MgCoO₂ (R-3m) was studied in r²SCAN, where its density equals 5.115 g/cm³, its mean distance to the nearest neighbour equals 2.097 Å, its lattice constant a equals 2.984 Å, its lattice constant c equals 14.55 Å and its mean distance from the Co site to its 6 nearest neighbours equals 2.128 Å. Within GLLB-SC, Li₅Cl₄Br (Immm) ((010) in-plane biaxial strain of +2.4%) is found to have a computed smallest direct gap of 9.202 eV. Within LDA (VWN), γ-TiAl (P4/mmm) is found to have a density of states within about 0.2 eV of the Fermi level of 0.918 states/eV per atom. MnBO₃ (R-3) was studied in MACE-MPA-0 (machine-learned potential) (remark: without LO-TO splitting), where its highest zone-center phonon frequency equals 1120 cm⁻¹. Within LDA+SOC, ScInN₂ (P3m1) is found to have a mean electron effective mass of 0.20 electron masses. Within PBEsol, Au3In (P-6m2) is found to have a formation energy of 0.0 eV per atom. In₂TeSe (R3m) was studied in LDA (remark: doubtful), where its elastic constant C44 equals 13.87 GPa and its Poisson's ratio (Hill average) equals 0.275. GaAlB₂N₄ (Imm2) was studied in rev-vdW-DF2, where its volume equals 12 Å³ per atom.